DFT results

| Compound | Method | Remark | Hf-C distance in the transition state (breaking bond) [Å] | Magnitude of the transition state's imaginary frequency (rigid slab) [cm-1] | Net Bader charge on the adsorbate in the transition state [e] | Zero-point correction to the forward barrier [eV] |
|---|---|---|---|---|---|---|
| reaction Hf(cyclo[CCHCHCHCH])* → Hf* + cyclo[CCHCHCHCH]* on Hf/N-terminated HfN(100) | rev-vdW-DF2 | DFT didn't follow the whole path | 4.13 | 60 | -1.03 | -0.08 |
| reaction Hf(cyclo[CCHCHCHCH])* → Hf* + cyclo[CCHCHCHCH]* on Si-terminated HfSi(210) (axes b < c < a) | rev-vdW-DF2 | - | 3.43 | 65 | -0.75 | -0.04 |